r2SCAN meta-GGA run on Hf (hafnium) [R-3m] finished: width of hyperbolic range = 0.00 eV, mean interband ε2 from 800 to 2500 nm = 35
r2SCAN meta-GGA run on LaAg7Ga5 [Imm2] finished: width of hyperbolic range = 0.00 eV, mean interband ε2 from 800 to 2500 nm = 69
r2SCAN meta-GGA run on BaMg5Zn2 [Immm] finished: width of hyperbolic range = 0.00 eV, mean interband ε2 from 800 to 2500 nm = 36
r2SCAN meta-GGA run on La3Cu2In3 [P-62m] finished: width of hyperbolic range = 0.00 eV, mean interband ε2 from 800 to 2500 nm = 43
r2SCAN meta-GGA run on MnNi3Ge2 [P63/mmc] finished: width of hyperbolic range = 0.00 eV, mean interband ε2 from 800 to 2500 nm = 32
r2SCAN meta-GGA run on Zn3GaAl3 [P63/m] finished: width of hyperbolic range = 0.00 eV, mean interband ε2 from 800 to 2500 nm = 90
r2SCAN meta-GGA run on Pd2Pt3B2 [C2/m] finished: width of hyperbolic range = 0.00 eV, mean interband ε2 from 800 to 2500 nm = 36
r2SCAN meta-GGA run on Ca2In3Sn4 [C2/m] finished: width of hyperbolic range = 0.00 eV, mean interband ε2 from 800 to 2500 nm = 55
r2SCAN meta-GGA run on Y4NiAl [P21/m] finished: width of hyperbolic range = 0.00 eV, mean interband ε2 from 800 to 2500 nm = 37
r2SCAN meta-GGA run on Pt3Bi4 [C2/m] finished: width of hyperbolic range = 0.00 eV, mean interband ε2 from 800 to 2500 nm = 55
r2SCAN meta-GGA run on Hf2NiPdCu2In2 [P-4m2] finished: width of hyperbolic range = 0.00 eV, mean interband ε2 from 800 to 2500 nm = 28
r2SCAN meta-GGA run on BaSrPdO4 [I4mm] finished: width of hyperbolic range = 0.14 eV, mean interband ε2 from 800 to 2500 nm = 7.3